Simulation summary

low-density amorphous structure of InGaZnO4 at 5.24 grams per cubic centimetre, O atom (bonded to 1 In, 1 Ga and 1 Zn; 2.98 Å from the defect) at interstitial H (charge +1; as a hydroxyl; nearest metals Ga at 2.4 Å, In at 2.6 Å, Zn at 3.2 Å, Zn at 3.4 Å and Ga at 3.8 Å) by r2SCAN meta-GGA (remark: not checked against measurements; a learned potential made the glass; the structure isn't a minimum in HSE06; without the cell's charged background, about 0.2 eV higher per unit of positive charge; with the core hole its sign may differ) -> O 1s XPS binding energy shift (initial-state approximation) referenced to the mean of all O sites in the defect-free film 0.29 eV, ΔEB(O 1s, initial state) with respect to the same site in the defect-free cell 0.29 eV